DFT results

Q: What does r2SCAN+rVV10 shifted to the HSE06 gap give for ordered SbTe0.5S2.5 [Cmcm, No. 63]?
A: The n (E ∥ a, λ = 589 nm) is 3.40, the real part of the refractive index for E ∥ b at 589 nm is 3.40 and the c-axis refractive index at 589 nm is 4.07.

Task: estimate the r2SCAN+rVV10 shifted to the HSE06 gap result for C9H15NOS [P-1, No. 2].
Answer: refractive index at 589 nm in a direction 30° from the b axis 1.62, n (λ = 589 nm, E at 22° to c) 1.79 and index of refraction at 589 nm along a principal axis tilted 15° from a 1.81

Q: What does r2SCAN+U shifted to the HSE06 gap give for CsFeScF6 [C2, No. 5]?
A: The principal refractive index at 589 nm (axis nearly normal to the ab plane) is 1.45, the real part of the refractive index for E ∥ b at 589 nm is 1.46 and the index of refraction at 589 nm along a principal axis tilted 9° from a is 1.46.

Q: What does r2SCAN shifted to the HSE06 gap give for Y2Cu(SO4)2(TeO3)2 [P-1]?
A: The n (λ = 589 nm, E at 34° to c) is 1.74, the refractive index at 589 nm in a direction 56° from the b axis is 1.81 and the index of refraction at 589 nm along a principal axis tilted 8° from a is 1.83.

Q: What does r2SCAN shifted to the HSE06 gap give for Ag3PS4 [Pmn2_1, No. 31]?
A: The n (E ∥ a, λ = 589 nm) is 2.63, the real part of the refractive index for E ∥ b at 589 nm is 2.64 and the c-axis refractive index at 589 nm is 2.68.

Q: What does r2SCAN+U shifted to the HSE06 gap give for FePO4 [Pna2_1, No. 33]?
A: The n (E ∥ a, λ = 589 nm) is 1.67, the real part of the refractive index for E ∥ b at 589 nm is 1.67 and the c-axis refractive index at 589 nm is 1.68.
Measurements on FePO4 (heterosite, Pnma) find a refractive index of 1.91 (at 589 nm, greatest principal value, natural mineral, may contain Mn). Measurements on FePO4 (phase not stated) find a refractive index of 1.77 (at 589 nm, greatest principal value).

Q: What does r2SCAN shifted to the HSE06 gap give for Na2ZrSeS2 [C2/m, No. 12]?
A: The n (λ = 589 nm, E at 7° to c) is 2.53, the refractive index at 589 nm nearly normal to the bc plane is 2.76 and the real part of the refractive index for E ∥ b at 589 nm is 2.76.

Task: estimate the r2SCAN shifted to the HSE06 gap result for CuInGeS4 [I-4, No. 82].
Answer: no(589 nm) 2.73 and c-axis refractive index at 589 nm 2.68